According to r2SCAN+rVV10, orthorhombic Al₅Sb₃Se₃ (Pmm2) has a bulk modulus of 40 GPa.
At the r2SCAN+rVV10 level, monoclinic Hg₃Se₂Br₂ (C2/m) shows a bulk modulus of 26 GPa.
At the r²SCAN level, MgTiN2 (R-3m) shows a bulk modulus of 218 GPa.
At the r²SCAN level, Sr2Pd3CuGe4 (P-4m2) shows a bulk modulus of 83 GPa.